Simulation summary

We ran DFT (r2SCAN) on the (010) surface plane of orthorhombic RuTiCuO6 [#65] and found that its work function is 7.1 eV.
When monoclinic Sc37Si30S7 [#12] is calculated with DFT (r2SCAN), the computed band gap is 0.0 eV.
We ran r2SCAN, harmonic on trigonal Au2Ta3C2 [#164] and found that its lowest optical phonon at Γ (negative if imaginary) by r2SCAN is 55 cm⁻¹, its highest phonon at Γ without the LO shift by r2SCAN is 623 cm⁻¹, its lowest phonon among the waves that double the cell (negative if imaginary) by r2SCAN is 19 cm⁻¹, its most imaginary phonon (negative, or 0 if there is none) by r2SCAN is 0 cm⁻¹, its top of the phonon spectrum by r2SCAN is 697 cm⁻¹ and its mean phonon frequency by r2SCAN is 264 cm⁻¹.
When the (210) surface plane of orthorhombic NiScP [#62] (no spin) is calculated with DFT (r2SCAN), the work function is 3.8 eV.
We ran DFT (PBEsol) on tetragonal copper zinc silicon selenide [#82] and found that its shear modulus is 31 GPa and its Young's modulus is 81 GPa.
When orthorhombic Rh6YEuB4 [#47] is calculated with DFT (r2SCAN) (remark: the magnetic order is undecided), the largest atomic moment is 6.72 μB, the magnetisation is 0.00 T, the size of the spin polarisation at Fermi level is 0.00 % and the lead of parallel spins over the best other order is -1 meV per magnetic atom.
We ran DFT (r2SCAN) on the (21-30) surface plane of hexagonal Fe3YSi2 [#191] and found that its surface energy is 2.1 J/m².
When orthorhombic TaIrO4 [#43] is calculated with hybrid DFT (HSE06), the net magnetic moment is 0.0 μB per atom.